Simulation summary

Task: estimate the HSE06+D3 result for Sn(BF4)2 [P4/nnc] (remark: with a line 81% as strong at 1069 cm⁻¹).
Answer: wavenumber of the strongest Raman band above 50 cm⁻¹ at the HSE06 level 792 cm-1